DFT results

Within r²SCAN, a (101̄0)-oriented surface of Ti₂GaN MAX phase is found to have a surface energy γ of 1.8 J/m². Within r²SCAN, a (100)-oriented surface of Sc₃AlC₄ (Immm) is found to have a surface energy γ of 2.1 J/m².